{"compound": "MoRuIrO₆", "space_group": "P3m1", "system": "-0.5% isotropic strain within the (0001) plane", "method": "PET-OMat-S (machine-learned potential)", "atomic volume [Å^3/atom]": 9.9}
{"compound": "ordered Hf₀.₅Ti₀.₅SeTe", "space_group": "Pm", "system": "+1.5% isotropic strain within the (100) plane", "method": "HSE06+D3(BJ)", "calculated band gap [eV]": 0.00}
{"compound": "Na₃TaS₂Se₂", "space_group": "Fmm2", "method": "r2SCAN+D3(BJ)", "calculated band gap [eV]": 2.21}
{"compound": "Mg₆SnO₈", "space_group": "Fm-3m", "method": "DFT-PBEsol", "m_e* [mₑ]": 0.34}
{"compound": "ordered Sc₀.₂₅In₀.₂₅Al₀.₅N", "space_group": "P-4m2", "system": "ε_biax = +2.4% in the (001) plane, all other strains zero", "method": "DFT (r2SCAN)", "mean NN distance [Å]": 2.004, "minimum first-shell coordination distance d_min of In [Å]": 2.174, "maximum first-shell bond length around indium [Å]": 2.174}
{"compound": "ScAuGe", "space_group": "F-43m", "method": "evGW0@r2SCAN", "calculated band gap [eV]": 0.41}
{"compound": "SnSb₂As", "space_group": "Pmm2", "method": "PET-MAD-S 1.6 (machine-learned potential)", "remark": "doubtful: the cell and its end members may not have kept one structure", "formation energy referenced to the Pmm2 phases of SnSb₃ and SnAs₃ [meV per atom]": 6.930}
{"compound": "Ru₂CuAl₃", "space_group": "Cmmm", "system": "under 7.5 GPa pressure", "method": "PET-OMAD-S (machine-learned potential)", "lowest optical phonon frequency at Γ (imaginary shown as negative) [cm⁻¹]": 147.4}
{"compound": "ordered In₀.₂₅Al₀.₇₅Sb₀.₂₅As₀.₇₅", "space_group": "P3m1", "method": "DFT-PBEsol", "lowest optical phonon frequency at Γ (imaginary shown as negative) [cm⁻¹]": 40.07}
{"compound": "Cs₄Au₂BiSb", "space_group": "Amm2", "method": "r2SCAN+rVV10+SOC", "remark": "doubtful", "m_e* [mₑ]": 0.63}
{"compound": "Sc₂MnRu₃Si₄", "space_group": "C222", "method": "DFT (r2SCAN)", "mean separation ⟨d⟩ between ruthenium and its 4 closest neighbors [Å]": 2.345}
{"compound": "La2Au2Zn4InGa", "space_group": "C222", "method": "optB86b-vdW", "calculated band gap [eV]": 0.00}
{"compound": "BeMgSe₂", "space_group": "P-4m2", "method": "DFT-PBEsol", "bulk modulus K [GPa]": 61}
{"compound": "AuZn₂Al₆", "space_group": "P-62m", "method": "MACE-MPA-0 (machine-learned potential)", "atomic volume [Å^3/atom]": 16.8}
{"compound": "CuAgGa₂S₂Se₂", "space_group": "P1", "system": "at the lattice parameters of CuAgIn₂S₂Se₂", "method": "hybrid DFT (HSE06)", "calculated band gap [eV]": 1.25}
{"compound": "YRu", "space_group": "Pm-3m", "method": "r2SCAN+SOC", "near-Fermi-level density of states (DOS, window half-width ≈ 0.2 eV) [states/eV per atom]": 0.718, "avg. Fermi velocity v_F [10⁵ m/s]": 6.497, "Drude ħω_p (rms average over x, y and z) [eV]": 7.055, "ρ_0λ averaged over transport directions [10⁻¹⁶ Ω m²]": 7.952}
{"compound": "AcHgO₆I", "space_group": "P312", "system": "+3% isotropic strain within the (0001) plane", "method": "DFT (r2SCAN)", "lowest optical phonon frequency at Γ (imaginary shown as negative) [cm⁻¹]": 29.18, "direction-averaged optical dielectric constant": 3.951, "zero-frequency electronic refractive index (directional average)": 1.988}
{"compound": "In3AlP3As", "space_group": "Amm2", "method": "PET-MAD-S 1.6 (machine-learned potential)", "atomic volume [Å^3/atom]": 25.0}
{"compound": "half-Heusler MgPtSn", "method": "DFT (r2SCAN)", "ρ(300 K) [μΩ·cm]": 7.1}
{"compound": "HfTaW₄C₄", "space_group": "P2/m", "method": "DFT-PBEsol", "atomic volume [Å^3/atom]": 11.9}
{"compound": "VFeSb", "space_group": "P63/mmc", "system": "+3% uniaxial strain along [1-100]", "method": "DFT-PBEsol", "a-axis lattice constant [Å]": 4.417, "unit cell dimension c [Å]": 5.171, "mass density [g/cm³]": 8.901, "mean NN distance [Å]": 2.536, "minimum first-shell coordination distance d_min of Sb [Å]": 2.512, "maximum first-shell bond length around antimony [Å]": 2.866}
{"compound": "KSeO₄", "space_group": "P-1", "method": "MACE-MPA-0 (machine-learned potential)", "atomic volume [Å^3/atom]": 18.4}
{"compound": "Na3LuCl6", "space_group": "R3", "method": "DFT-PBEsol", "atomic volume [Å^3/atom]": 25.3}
{"compound": "Cu2Sb-type MnAlGe", "space_group": "P4/nmm", "system": "-1% isotropic strain within the (110) plane", "method": "DFT-PBEsol", "net magnetic moment μ [μB per atom]": 0.58, "measured": "unstrained MnAlGe (Cu2Sb type, P4/nmm): saturation moment per atom 0.567 μB"}